First-principles data

## monoclinic TaZrS4 [P2/m]
PBE+rVV10L results
density of states within about 0.4 eV of the Fermi level: 0.375 states/eV per atom

## LiBi [P4/mmm], (110) surface, 14.1 Å film
GGA-PBEsol results
density of states within about 0.2 eV of the Fermi level: 0.433 states/eV per atom